unsupported 6-cation-layer (111) slab cleaved from ferroelectric o-ZrO$_2$ (Pca21), polar axis c, with 1 × (OH⁻ added on the positive face and H⁺ added on the negative face), doped with 2 N for O and 1 O vacancy per 46 Å² cell, dopants in the outermost cation layer at the polarization's negative face; r2SCAN on r2SCAN+rVV10 geometries (remark: not checked against measurements; includes a lasting rearrangement of the host; sensitive to the arrangement of H); change in the vacuum level difference across the slab relative to the undoped slab (positively polarised face minus negatively polarised face): -0.23 eV
a bilayer of GaSe-type Ga2SSe (S-Ga-Ga-Se from the bottom) on PtSe2 in AbC CbbC stacking, sites lettered from the bottom, anions in capitals, strained to a common lattice; HSE06-D3(BJ) on r2SCAN+rVV10 geometries (remark: not checked against measurements); ΔV (top vacuum − bottom vacuum): 267.8 mV